Computed values

RhAu2Zn5 in I4/mmm, tetragonal was studied in r2SCAN meta-GGA, where its volume equals 15 Å³/atom.
Within r2SCAN meta-GGA, MnFe2Ir in P4/mmm, tetragonal (remark: metallic, and in good metals electrons carry most of the heat) is found to have a Pugh's ductility index (B/G) of 1.71, a longitudinal elastic wave velocity (v_l) of 5.31 km/s, a shear wave velocity of 3.04 km/s, a Debye-averaged speed of sound of 3.38 km/s, a Debye temp. of 430 K and a minimum lattice thermal conductivity κ_min of 1.2 W/m-K.
Within r2SCAN meta-GGA, La2AlGe in P2_1/m, monoclinic is found to have an Al–Ge nearest-neighbor distance of 2.62 Å and a La–Ge nearest-neighbor distance of 3.21 Å.
Within r2SCAN meta-GGA, HfTi3Zn4 in P4/mmm is found to have an electronic density of states N(E_F) with SO coupling of 0.22 per eV per atom and an atomisation energy per atom including spin-orbit effects of 3.46 eV/atom.
CuSe2O5 in Pbcn, orthorhombic was studied in r2SCAN meta-GGA, where its formation energy from the elements equals -0.7 eV/atom.
K2LaCeS4 in P2/m was studied in r²SCAN+rVV10, where its net magnetization equals 0.1 μB/atom.
ScTiAs2 in R-3m, rhombohedral was studied in r2SCAN meta-GGA, where its As 4p electron count per atom (filled states) equals 4.0 and its barycentre of the filled part of the As 4p band referenced to the Fermi energy equals -3.48 eV.
Within r2SCAN meta-GGA, Sr3PBr3 in I4_132, cubic is found to have a r2SCAN-calculated gap in the absence of spin-orbit effects of 2.25 eV.
Within r2SCAN meta-GGA, Sr2Pd4InAs3 in P-4m2, tetragonal is found to have a Bader volume averaged over Sr sites of 18.4 Å^3, a Bader volume averaged over Pd sites of 20.9 Å^3, a Bader volume averaged over In sites of 20.2 Å^3 and a Bader volume averaged over As sites of 21.7 Å^3.
Zr3Co2Au3 in P-62m, hexagonal was studied in r2SCAN meta-GGA, where its Re ε_r at 633 nm wavelength equals -1.6 and its imaginary relative permittivity (2nk) at 633 nm equals 22.
Within r2SCAN meta-GGA, ThCr2Si2-type KNi2Se2 is found to have a net magnetization of 0.5 μB/atom.
Within r2SCAN meta-GGA, Cs2KGdF6 in I4/m is found to have a Gd 4f electron count per atom (filled states) of 7.1, an occupied Gd 4f band center relative to the valence band maximum of -0.63 eV, a F 2p electron count per atom (filled states) of 5.7 and an occupied F 2p band center relative to the valence band maximum of -1.41 eV.
Within r2SCAN meta-GGA, LaCeMg2Hg4 in R-3m, rhombohedral is found to have a La 5d electron count per atom (filled states) of 3.1, a barycentre of the filled part of the La 5d band referenced to the Fermi energy of -2.20 eV, a La 4f electron count per atom (filled states) of 0.2, a barycentre of the filled part of the La 4f band referenced to the Fermi energy of -1.69 eV, a Ce 5d electron count per atom (filled states) of 3.1 and a barycentre of the filled part of the Ce 5d band referenced to the Fermi energy of -2.24 eV.
Within r2SCAN meta-GGA, Au2RhIn in I-4m2, tetragonal is found to have an average interband contribution to Im(ε) in the 800–2500 nm range of 22.
BiAlSe2 in C2/c, monoclinic was studied in r²SCAN+rVV10, where its DOS at the Fermi level equals 0.11 per eV per atom.
Within r2SCAN meta-GGA, ZrTi2Fe9 in R-3m, rhombohedral is found to have an unscreened plasma frequency of 3.12 eV, an rms electron group velocity at E_F of 3.68 ×10⁵ m/s, a resistivity–mean free path product (ρλ) of 19.5 ×10⁻¹⁶ Ω m², a min. plasma freq. of 2.85 eV, a max. plasma freq. of 3.25 eV and a best-axis ρλ of 17.9 ×10⁻¹⁶ Ω m².
Within r2SCAN meta-GGA, Ti6CoSe2 in P-62m, hexagonal is found to have an unscreened plasma frequency of 2.90 eV, an rms electron group velocity at E_F of 2.88 ×10⁵ m/s, a resistivity–mean free path product (ρλ) of 17.3 ×10⁻¹⁶ Ω m², a min. plasma freq. of 1.55 eV, a max. plasma freq. of 4.52 eV and a best-axis ρλ of 7.19 ×10⁻¹⁶ Ω m².
Within r2SCAN meta-GGA, Sr2PtO4 in Cmce, orthorhombic is found to have a calculated smallest direct gap of 0.48 eV and a calculated band gap in the presence of spin-orbit coupling of 0.48 eV.
Within r²SCAN+rVV10, C16H18S2 in P-1, triclinic is found to have a formation energy from the elements of 0.0 eV/atom.
Y3Au2Zn4 in C2/m, monoclinic was studied in r2SCAN meta-GGA, where its ρλ along the worst axis equals 17.0 ×10⁻¹⁶ Ω m².
Within r²SCAN+rVV10, MgGeTe2 in R-3m, rhombohedral is found to have a m_e* (DOS) of 0.68 m₀, a conduction band effective density of states N_c at 300 K of 1.4e+19 per cm³, an energy offset of the second conduction band from the first of 2.54 eV, a hole mass of 0.68 m₀, a density-of-states mass m_d* for holes of 1.3 m₀ and a 300 K effective density of valence-band states N_V of 3.9e+19 per cm³.
Cu11As3 in Amm2, orthorhombic was studied in r2SCAN meta-GGA, where its volume equals 13 Å³/atom.
Within r2SCAN meta-GGA, VIrSi in P-6m2, hexagonal is found to have a calculated band gap in the presence of spin-orbit coupling of 0.00 eV.
YbFeF6 in R-3 was studied in r²SCAN+U, where its c-axis electron effective mass equals 36 m₀.
RuP3 in P-1, triclinic was studied in r2SCAN meta-GGA, where its shear modulus G equals 128 GPa, its modulus of elasticity in tension equals 308 GPa, its Poisson's ratio (μ) equals 0.20, its density equals 5.26 g/cm^3, its modulus of hydrostatic compression equals 169 GPa and its A_U equals 0.34.
LiCo5Al6 in Cmmm, orthorhombic was studied in r2SCAN meta-GGA, where its ρλ along the worst axis equals 31.3 ×10⁻¹⁶ Ω m² and its transport spin polarisation equals 12 %.
Within r²SCAN+U shifted to the HSE06 gap, NiSnO3 in R-3, rhombohedral is found to have a photon energy at which the direct absorption coefficient reaches 1 μm⁻¹ of 4.01 eV, a calculated onset energy in excess of the band gap E_g of 0.59 eV, a photon energy at which the direct absorption coefficient reaches 10 μm⁻¹ of 4.82 eV, an optical absorption coefficient for vertical transitions at a wavelength of 589 nm of 0.00 per μm and an ideal solar conversion efficiency of a 0.5 micron thick PV cell without phonon-assisted absorption of 0.2 %.
Within r²SCAN+U, Cs2NpF6 in P-3m1, trigonal is found to have a volume of 21 Å³/atom.
CaRuIn5 in P4/mmm, tetragonal was studied in r2SCAN meta-GGA, where its intensity reflection coefficient at 450 nm equals 60 %, its intensity reflection coefficient at 550 nm equals 61 %, its intensity reflection coefficient at 633 nm equals 59 % and its intensity reflection coefficient at 650 nm equals 59 %.
Within r²SCAN with spin–orbit coupling, Fr3CaMn2F9 in P-3m1, trigonal is found to have a magnetic anisotropy energy density of -0.023 MJ/m³ and a magnetocrystalline energy of -0.019 meV per magnetic atom.
Within r2SCAN meta-GGA, ZrCoRhSi2 in I-4m2, tetragonal is found to have a Si 3p electron count per atom (filled states) of 2.9 and a barycentre of the filled part of the Si 3p band referenced to the Fermi energy of -4.26 eV.
Within r²SCAN+rVV10, C2H6O in Pc, monoclinic is found to have a C 2p electron count per atom (filled states) of 3.1, an occupied C 2p band center relative to the valence band maximum of -3.97 eV, a H 1s electron count per atom (filled states) of 0.7, an occupied H 1s band center relative to the valence band maximum of -4.38 eV, an O 2p electron count per atom (filled states) of 4.8 and an occupied O 2p band center relative to the valence band maximum of -3.08 eV.